crystal  system  functional  remark  result
corundum (aluminum(III) oxide)  (v_O–v_O) defect complex, charge -1, spin 1/2, about Ci symmetry, nucleus: Al with 6 O at 1.84 to 1.98 Å, 5.52 Å from the atom with the most spin, mean of 2 alike  hybrid DFT (HSE06)  -  quadrupole coupling eQVzz/h of ²⁷Al 2.60 MHz; field-gradient asymmetry η 0.68; net spin on the atom (in its Voronoi cell) 0.003 electrons; net s spin on the atom (in its PAW sphere) 0.002 electrons; net p spin on the atom (in its PAW sphere) 0.001 electrons
AlN (aluminium nitride)  C_i center, charge 0, spin 1, about Cs symmetry, nucleus: Al with 4 N at 1.87 to 1.90 Å, 4.59 Å from the atom with the most spin, mean of 2 alike  DD-PBE0 on HSE06 geometries  the ground state is unsure  quadrupole coupling eQVzz/h of ²⁷Al 2.42 MHz; net spin on the atom (in its Voronoi cell) 0.004 electrons